the aqueous cleavage of the Si-N bond of Si(NH2)2F-NHSiH3 (a cluster model of silicon nitride) by HF2⁻, 2 further explicit waters, etchant at 1 mol/L, associative path
functional: LC-ωPBE-D3(BJ)/SMD//B3LYP-D4
remark: this method missed its lab check; in ωB97M-V/SMD it lies below a neighboring minimum, so is no barrier from that side
ΔG(TS4) vs. separated reactants (H transfer, 25 °C): 12.9 kJ/mol

hydrolytic cleavage of the silicon–oxygen bond of the SiO$_2$ model compound SiF$_3$-OSiH$_3$ facilitated by aqueous H$_2$SO$_4$, 3 further explicit waters, etchant at 1 mol/L, its parts already together, associative path
functional: ωB97M-V/C-PCM//B3LYP-D4
remark: this method missed its lab check; no saddle was found, so a constrained structure stands in for it
Gibbs free energy of the fourth transition state (Si-O bond cleavage) relative to the separated reactants at 25 °C: 49.8 kJ/mol

aq. H$_2$O$_2$ oxidation of GeF$_3$-SnH$_3$ (Ge-Sn bond, GeSn cluster model), 3 further explicit waters, etchant at 1 mol/L, multistep oxidation
functional: ωB97M-V/C-PCM//B3LYP-D4
remark: this method missed its lab check
Gibbs energy of the fourth transition state relative to the separated reactants (Sn-O forms and Sn-O breaks, 25 °C): 47.5 kJ/mol
Gibbs energy of the fourth intermediate relative to the separated reactants (with the bond broken and nothing in its place, 25 °C): 39.4 kJ/mol
Gibbs energy of the fifth transition state relative to the separated reactants (Ge-O forms and O-O breaks, 25 °C): 91.3 kJ/mol
ΔG of the product complex vs. separated reactants (25 °C): -365.4 kJ/mol

aqueous cleavage of the Si-O bond of SiF3-OPO(OH)2 (a cluster model of phosphosilicate glass) by F⁻, 3 further explicit waters, etchant at 1 mol/L, associative path
functional: ωB97M-V/C-PCM//B3LYP-D4
remark: this method missed its lab check
Gibbs energy of the fourth transition state relative to the separated reactants (Si-O breaks and 2 H transfers, 25 °C): -61.5 kJ/mol
ΔG of the product complex vs. separated reactants (25 °C): -85.9 kJ/mol

the aqueous cleavage of the Si-O bond of SiF3-OB(OH)3⁻ (a cluster model of borosilicate glass) by HF with H3O⁺, 3 further explicit waters, etchant at 1 mol/L, its parts already together, associative path
functional: PBE0-D3(BJ)/SMD//B3LYP-D4
remark: this method missed its lab check
ΔG(TS4) vs. separated reactants (H transfer, 25 °C): -28.5 kJ/mol
free energy of the adduct INT4 relative to the isolated reactants at 25 °C: -28.4 kJ/mol
Gibbs energy at 25 °C of the fifth transition state, in which the silicon–oxygen bond breaks, measured from the separate reactants: -15.3 kJ/mol
ΔG of the product complex vs. separated reactants (25 °C): -35.5 kJ/mol

reaction of the Ta$_2$O$_5$ model cluster TaO(OH)$_2$-OTaO(OH)$_2$ with two molecules of HF in water that breaks the Ta–O bond, 3 further explicit waters, etchant at 1 mol/L, its parts already together, a path on which the metal first binds the new group
functional: r2SCAN-D4/SMD//B3LYP-D4
remark: this method missed its lab check; includes the metal's uptake of water; the metal may hold too few waters; forms with a further bridge, which can be much lower, were left out
G$_{rel}$ of the 4th TS (2 hydrogen transfers, 25 °C, zero at separated reactants): -100.7 kJ/mol
Gibbs energy of the fourth intermediate relative to the separated reactants (with the bond whole and a new group other than water on the metal, 25 °C): -146.1 kJ/mol
Gibbs free energy of the fifth transition state (2 H transfers) relative to the separated reactants at 25 °C: -106.6 kJ/mol
Gibbs energy of the fifth intermediate relative to the separated reactants (with the bond whole and a new group other than water on the metal, 25 °C): -108.0 kJ/mol
ΔG of the product complex vs. separated reactants (25 °C): -138.9 kJ/mol

aqueous cleavage of the Si-O bond of SiF2-O in the ring SiF2O(SiH2O)4 (a cluster model of SiO2) by HF2⁻, 3 further explicit waters, etchant at 1 mol/L, associative path
functional: ωB97M-V/SMD//B3LYP-D4
remark: this method missed its lab check
Gibbs free energy of the fourth transition state (Si-O bond cleavage) relative to the separated reactants at 25 °C: -4.7 kJ/mol
ΔG of the product complex vs. separated reactants (25 °C): -17.4 kJ/mol

the aqueous cleavage of the Si-Ge bond of SiH2(GeH3)-GeH3 (a cluster model of SiGe) by HF2⁻ with NH4⁺, 3 further explicit waters, etchant at 1 mol/L, its parts already together, associative path
functional: ωB97M-V/C-PCM//B3LYP-D4
remark: this method missed its lab check; in ωB97M-V/SMD it lies below a neighboring minimum, so is no barrier from that side
ΔG(TS4) vs. separated reactants (H transfer, 25 °C): 80.8 kJ/mol

Si-N bond breaking by acid hydrolysis (H$_3$O⁺ in water, Si3N4 cluster model SiF$_3$-N(SiH$_3$)$_2$), 3 further explicit waters, etchant at 1 mol/L, associative path
functional: ωB97M-V/C-PCM//B3LYP-D4
remark: this method missed its lab check
Gibbs free energy of the fourth transition state (Si-N bond cleavage) relative to the separated reactants at 25 °C: 49.1 kJ/mol
ΔG of the product complex vs. separated reactants (25 °C): 6.8 kJ/mol

Si-N bond-breaking reaction in wet etching of silicon nitride by aqueous F⁻ (cluster model Si(NH$_2$)$_2$F-NHSiH$_3$), 4 further explicit waters, etchant at 1 mol/L, associative path
functional: PBE0-D3(BJ)/SMD//B3LYP-D4
remark: this method missed its lab check; in ωB97M-V/SMD it lies below a neighboring minimum, so is no barrier from that side
ΔG(TS4) vs. separated reactants (H transfer, 25 °C): 38.5 kJ/mol

aqueous-phase Ta–O bond scission in the Ta$_2$O$_5$ cluster model TaO(OH)$_2$-OTaO(OH)$_2$ by HO$_2$⁻ without O–O cleavage in the anion, 3 further explicit waters, etchant at 1 mol/L, a path on which the metal first binds the new group
functional: LC-ωPBE-D3(BJ)/SMD//B3LYP-D4
remark: this method missed its lab check; no saddle was found, so a constrained structure stands in for it; in ωB97M-V/SMD it lies below a neighboring minimum, so is no barrier from that side; includes the metal's uptake of water; the metal may hold too few waters; forms with a further bridge, which can be much lower, were left out
Gibbs free energy of the fourth transition state (Ta-O bond cleavage) relative to the separated reactants at 25 °C: -89.0 kJ/mol

reaction of the silicon oxynitride model cluster Si(OSiH$_3$)$_2$(OH)-NHSiH$_3$ with aqueous F⁻ to break the Si–N bond, 3 further explicit waters, etchant at 1 mol/L, associative path
functional: LC-ωPBE-D3(BJ)/SMD//B3LYP-D4
remark: this method missed its lab check; in ωB97M-V/SMD it lies below a neighboring minimum, so is no barrier from that side
Gibbs free energy of the fourth transition state (Si-N bond cleavage) relative to the separated reactants at 25 °C: 45.8 kJ/mol

aqueous-phase attack of the HF$_2$⁻ ion that cleaves the Si–N bond of Si(NH$_2$)$_3$-NHSi(NH$_2$)$_3$ (a cluster representing silicon nitride), 3 further explicit waters, etchant at 1 mol/L, associative path
functional: ωB97M-V/SMD//B3LYP-D4
remark: this method missed its lab check
Gibbs free energy of the fourth transition state (Si-N bond cleavage) relative to the separated reactants at 25 °C: 9.9 kJ/mol
ΔG of the product complex vs. separated reactants (25 °C): -50.3 kJ/mol

aqueous cleavage of the Si-O bond of SiF2-O in the ring SiF2O(SiH2O)3 (a cluster model of SiO2) by acid hydrolysis with H3O⁺, 3 further explicit waters, etchant at 1 mol/L, associative path
functional: ωB97M-V/C-PCM//B3LYP-D4
remark: this method missed its lab check; in ωB97M-V/SMD it lies below a neighboring minimum, so is no barrier from that side; probably too high, as the hydronium must stay beside the bond
Gibbs free energy of the fourth transition state (Si-O bond cleavage) relative to the separated reactants at 25 °C: 86.6 kJ/mol

water attack on the SiN_x model cluster Si(NH$_2$)$_2$F-NHSiH$_3$ in the aqueous phase with rupture of the Si–N bond, 3 further explicit waters, in pure water, associative path
functional: DLPNO-CCSD(T)/CBS//B3LYP-D4 plus ωB97M-V/SMD solvation
remark: this method missed its lab check; in ωB97M-V/SMD it lies below a neighboring minimum, so is no barrier from that side
ΔG(TS4) vs. separated reactants (H transfer, 25 °C): 29.0 kJ/mol

Si–N bond cleavage in the silicon nitride cluster model SiF$_3$-NHSiH$_3$ by HF with H$_3$PO$_4$ in aqueous solution, 3 further explicit waters, etchant at 1 mol/L, its parts already together, associative path
functional: ωB97M-V/C-PCM//B3LYP-D4
remark: this method missed its lab check; no saddle was found, so a constrained structure stands in for it
Gibbs free energy of the fourth transition state (Si-N bond cleavage) relative to the separated reactants at 25 °C: 2.7 kJ/mol